Calculated properties

Task: estimate the HSE06 on r2SCAN+rVV10 geometries result for the AbA BcB AbA CaC AcA polytype of 5-layer WSe2 (stacking sequence read from the bottom up, capital letters denote anions) (remark: not checked against measurements).
Answer: conduction band minimum relative to the vacuum above (at 0.53 of the way from Γ to K) -3.572 eV, share of the conduction band minimum on layer 1 from the bottom 3 %, share of the conduction band minimum on layer 2 from the bottom 9 %, share of the conduction band minimum on layer 3 from the bottom 24 %, share of the conduction band minimum on layer 4 from the bottom 41 % and share of the conduction band minimum on layer 5 from the bottom 22 %